Computed values

r²SCAN gives an In atom (bonded to 6 O; to 5 O without the defect; 3.86 Å from the defect) at an O vacancy (charge 0; the missing O was bonded to 1 In and 3 Zn; nearest metals Zn at 1.6 Å, In at 1.6 Å, Zn at 2.3 Å, Zn at 3.0 Å and Zn at 3.1 Å) in a-InGaZnO₄ (low density, 4.75 g/cc) (remark: such values missed their lab check, which had only other elements; a learned potential made the glass; includes a lasting rearrangement of the glass) a ¹¹⁵In quadrupolar coupling constant C_Q of 287 MHz and a quadrupole asymmetry parameter η of 0.50.